DFT results

| compound | space group | case | theory | remark | E_surf [J/m^2] |
|---|---|---|---|---|---|
| Y3Rh2Au3 | P-62m | (10-10) surface, 12.3 Å film | HISS | doubtful: it includes the strain energy of another functional's geometry | 1.5 |
| Sr2FeNbO6 | P21/c | (010) surface, 11.1 Å film | PET-OMat-S (machine-learned potential) | not the ground state; doubtful | 1.0 |
| ZrIrAs(100) surface | Imm2 | 8.3 Å slab | SevenNet-l3i5 (machine-learned potential) | - | 1.4 |
| Hf3N4 | R-3m | (10-11) surface, 14.6 Å film | SevenNet-0 (machine-learned potential) | - | 0.9 |
| CoNi2Al4(0001) surface | R-3m | 12.9 Å slab | HISS | doubtful: it includes the strain energy of another functional's geometry | 1.8 |
| Ga3Al2P4Sb(11-20) surface | R3m | 5.9 Å slab | HISS | doubtful: it includes the strain energy of another functional's geometry | 0.9 |
| Cd4ZnS5(010) surface | Imm2 | 10.2 Å slab | DFT-r2SCAN | - | 0.5 |
| BaSnNb2O8 | C2/m | (110) surface, 10.0 Å film | MACE-MPA-0 (machine-learned potential) | - | 0.7 |
| Pd3Bi(100) surface | Pmma | 7.0 Å slab | DFT-PBEsol | - | 1.1 |
| CoOsF6(11-20) surface | R-3 | 5.2 Å slab | r²SCAN+rVV10 | doubtful: the reference from which the result counts may be unsound | 1.0 |
| gallium vanadate(001) surface | C2/m | 6.2 Å slab | DFT-PBEsol | - | 0.4 |
| Bi2SO6(001) surface | C2/c | 3.9 Å slab | DFT-PBEsol | - | 0.4 |
| Au3In2Sb(010) surface | Cmcm | 7.4 Å slab | DFT-r2SCAN | - | 0.7 |
| YRu2GeSi | I4mm | (100) surface, 4.2 Å film | DFT-r2SCAN | - | 2.2 |
| Zr2IrZn(001) surface | P21/m | 12.2 Å slab | DFT-PBEsol | - | 2.2 |
| IrCoGe4(101) surface | P4/mmm | 13.3 Å slab | MACE-MPA-0 (machine-learned potential) | - | 0.9 |
| Ba3RuN3(0001) surface | P63/m | 10.9 Å slab | DFT-r2SCAN | - | 0.5 |
| Ba2SbSnP(010) surface | P21/m | 6.9 Å slab | DFT-HSE06 | - | 0.5 |
| Ti4Mo(010) surface | P21/m | 8.7 Å slab | DFT-HSE06 | doubtful: it includes the strain energy of another functional's geometry | 2.1 |
| NiCu3(11-20) surface | P-6m2 | 7.5 Å slab | PET-OMat-S (machine-learned potential) | - | 1.9 |
| Mn3Sn | P63/mmc | (0001) surface, 8.5 Å film | PET-OMat-S (machine-learned potential) | - | 1.4 |
| Mg4ZnIn5(110) surface | P4/mmm | 6.7 Å slab | DFT (LDA) | doubtful: it includes the strain energy of another functional's geometry | 0.7 |
| ScAlGe | P4/nmm | (100) surface, 11.6 Å film | DFT-PBEsol | - | 1.3 |
| TaMo6(11-20) surface | R-3 | 17.6 Å slab | DFT-PBEsol | - | 3.4 |
| CaSn2Se3 | C2/m | (010) surface, 12.7 Å film | DFT-PBEsol | - | 0.5 |
| La4YSe5 | I4/m | (001) surface, 11.9 Å film | HSE12s | doubtful: it includes the strain energy of another functional's geometry | 0.5 |
| Au3Zn | P-6m2 | (11-20) surface, 8.7 Å film | DFT (LDA) | doubtful: it includes the strain energy of another functional's geometry | 1.7 |
| Ti3Mo5 | C2/m | (010) surface, 4.5 Å film | EAM (force field) | - | 1.9 |
| Al3AsSb2 | I-4m2 | (100) surface, 4.3 Å film | HISS | doubtful: it includes the strain energy of another functional's geometry | 0.6 |
| W2NiB2 | Immm | (010) surface, 4.5 Å film | MACE-MPA-0 (machine-learned potential) | - | 3.2 |
| SrAgIn2 | R-3m | (11-20) surface, 7.0 Å film | DFT (LDA) | doubtful: it includes the strain energy of another functional's geometry | 0.8 |
| Au7CuAl2 | I4/mmm | (100) surface, 6.2 Å film | SG4 | doubtful: it includes the strain energy of another functional's geometry | 1.1 |